* Y5Sb3 [P63/mcm], neutral Sb vacancy, 32-atom cell: DFT (PBEsol) DOS near EF (about ±0.4 eV) 0.872 states/eV per atom
* monoclinic Nb3MoCo8 [Cm], neutral Nb antisite on the Co site (site 6 of 6), cell size N_atoms = 36: HSEsol DOS near EF (about ±0.4 eV) 0.815 states/eV per atom